Calculated properties

Crystal & Symmetry & System & Functional & Remark & Result & observed \\
\hline
Mg3Y3CuSi2 & P-62m, hexagonal & - & PET-MAD-S 1.6 (machine-learned potential) & - & C44 67.14 GPa; polycrystalline Poisson's ratio ν (Hill average) 0.197; aggregate compressional wave velocity VP 5.769 km s⁻¹; transverse wave speed cT in a polycrystalline solid 3.543 km s⁻¹; Debye temperature from elastic constants 419.9 K & - \\
ordered Hf0.75Ti0.25S2 & - & freestanding sheet & LDA & - & electron affinity (EA) 5.74 eV & - \\
ZnSiS & P3m1, trigonal & - & rev-vdW-DF2 & - & lowest optical phonon frequency at Γ (imaginary shown as negative) 103.7 cm-1 & - \\
Ca2CoCuO4 & Immm, orthorhombic & ordered, space group Immm, 50% unlike pairs & PBEsol & - & magnetic moment 0.31 μB/atom & - \\
In2VF6 & C2/m & spins alternating (001) planes & r2SCAN & - & magnetic moment 0.00 μB/atom & - \\
titania(B) & - & [001], [010] shear strain component = +2.25% & GFN1-xTB (tight binding) & doubtful & CBM effective mass 2.44 m0 & unstrained TiO2 (anatase, I41/amd): electron mass = 1 m_e (smallest effective mass, slightly oxygen-deficient) \\
ordered Y2Si2.5Ge0.5 & C2/m, monoclinic & uniaxial strain ε = -0.5% along [001] & MACE-MPA-0 (machine-learned potential) & - & mean atomic volume 20.3 A^3/atom & - \\
CaAg6Ge2 & P4/mmm, tetragonal & +2% (001) biaxial strain, out-of-plane dimension fixed & LDA & - & density of electronic states g(E) within roughly 0.2 eV on either side of the Fermi level 0.296 states/eV per atom & - \\